Computed values

compound, space group, system, method, remark, highest zone-center phonon [cm⁻¹]
Zr3NiO, Cmcm, -0.75% biaxial strain in the (010) plane, r2SCAN meta-GGA, without LO-TO splitting, 421